{"formula": "cubic Co3NiSi8", "sg": "#221", "case": "under 16 GPa pressure", "xc": "r2SCAN meta-GGA", "average DOS within approximately ±0.4 eV of the Fermi level [states/eV per atom]": 0.259}
{"formula": "Co6TaGeSi", "sg": "P-6", "case": "spins alternating (0001) planes", "xc": "GGA-PBEsol", "cell volume per atom [Å3/atom]": 11.4}
{"formula": "hexagonal PdNiGe", "sg": "#194", "xc": "GGA-PBEsol", "ΔEf [eV per atom]": -0.39}
{"formula": "GaAlPSb", "sg": "Pmm2", "xc": "PET-OMat-S (machine-learned potential)", "cell volume per atom [Å3/atom]": 25.2}